Calculated properties

When BaNiSb2 [Cmcm] is calculated with r2SCAN+rVV10, the B_0 is 63 GPa.